Task: estimate the HISS+SOC result for a cubic BaF2(110) slab (space group No. 225) (8.7 Å slab).
Answer: ionization potential 8.71 eV

Task: estimate the HSE result for a Li_{Sn} center in NaCl-type SnTe (on 1 of 16 sublattice sites).
Answer: calculated occupied-unoccupied gap 0.000 eV

Q: What does r2SCAN+rVV10 give for a sheet of SnInS2Br (space group P21/m) (1 layer)?
A: The electron affinity is 4.39 eV.

Q: What does r2SCAN+SOC give for a Hf_{Ti} center (site 2 of 4) in Ti4ZnGa11 (space group No. 99) (25% Hf doping)?
A: The electronic density of states near the Fermi level (within about 0.4 eV) is 0.271 states/eV per atom.

Q: What does r2SCAN+D3(BJ) give for Hf2STe3 (space group No. 12)?
A: The average layer-to-layer distance is 6.977 Å.

Q: What does GGA-PBEsol give for SrTeF6 (space group No. 12)?
A: The lowest ω_opt(Γ) (< 0 if imaginary) is 15.32 cm^-1.

Q: What does GGA-PBEsol give for a Mg_{Mn} center in Mn2Fe2Co (space group No. 139) (on 1 of 10 sublattice sites)?
A: The ΔE_sub is 1.17 eV.

Q: What does HSE give for CaLa2As2 (space group No. 127) (remark: doubtful: it includes the strain energy of another functional's geometry)?
A: The formation energy is -1.42 eV atom⁻¹.

Q: What does r²SCAN give for a Ta4CoSi(101) slab (space group No. 124) (7.7 Å slab)?
A: The electronic density of states near the Fermi level (within about 0.2 eV) is 0.846 states/eV per atom.

Q: What does r²SCAN give for a Zr_{Hf}⁰ center in Hf3Zr3NiSb2 (space group No. 157) (27 atoms/cell)?
A: The average outward displacement of the defect's nearest neighbors is 0.007 Å and the displacement d_max of the most displaced host atom is 0.018 Å.

Q: What does HSE give for InGa6As7 (space group No. 119)?
A: The calculated widest DOS gap near the Fermi level EF is 1.089 eV and the calculated occupied-unoccupied gap is 1.089 eV.

Q: What does HSE06+D3(BJ) give for a 2D sheet of Ga2SeS (space group No. 10) (number of layers: 2)?
A: The calculated band gap is 2.60 eV.

Q: What does AM05 give for Ge substituting for Ta in alpha-Ta2C (space group P-3m1) (1 in 18) (remark: doubtful: it includes the strain energy of another functional's geometry)?
A: The ΔE_sub is 3.32 eV.

Task: estimate the HSE result for a Sb_{Sn} center in Sn2Ge5Si5 (space group No. 115) (on 1 of 4 sublattice sites) (remark: doubtful: it includes the strain energy of another functional's geometry).
Answer: ΔE_sub 0.86 eV

Q: What does GGA-PBEsol give for Mn4Fe2Pt2PdNi (space group I4mm)?
A: The ρ is 11.41 g/cm^3, the mean nearest-neighbour distance is 2.521 Å, the length of lattice vector a is 3.944 Å, the c is 33.17 Å, the average distance between Fe and its 12 nearest neighbours is 2.579 Å and the average distance between Mn and its 12 nearest neighbours is 2.657 Å.

Task: estimate the GGA-PBEsol result for a (001) thin film of SrPtIn (thickness ≈ 14 Å, indices referred to the ordered cell).
Answer: calculated band gap 0.00 eV